First-principles data

HSE06 hybrid DFT predicts that an O vacancy in the near-interface region of SiO₂ on polar-face 4H-SiC (1.7 Å into the amorphous SiO2 from interface 2, the C face, (000-1), of 4H-SiC against SiO2, at a site bonded to 2 Si) (remark: one site in one model; involves a charge that breaks a bond of the interface's own; this method missed its lab check) has a defect level (0/-1) above E_V of 4H-SiC of 2.48 eV and an E_C − ε(0/-1) of 4H-SiC of 0.66 eV.